First-principles data

## one Sc atom on free-standing monolayer h-BN with a four-atom hole (one N and its three neighbours)
rev-vdW-DF2 on r²SCAN+rVV10 geometries results
remark: not checked against measurements; leaving the opening costs more
through-sheet diffusion barrier from where the atom lands: 0.02 eV

## amorphous Ga-Zn oxide (Ga:Zn = 5:1), Ga atom (bonded to 4 O; 3.39 Å from the defect) at interstitial H (charge -1; as H on metal; nearest metals Ga at 1.7 Å, Ga at 2.0 Å, Ga at 2.5 Å, Zn at 2.9 Å and Ga at 3.1 Å)
HSE06 on r²SCAN geometries results
remark: such values missed their lab check; a learned potential made the glass; usually not the lowest form at this charge
C_Q(⁷¹Ga): -16.6 MHz